First-principles data

* gaseous Y(OH)(OEt), name: ethoxo(hydroxo)yttrium: ωB97M-V//ωB97X-D3(BJ) (remark: not checked against measurements) adiabatic electron affinity 0.78 eV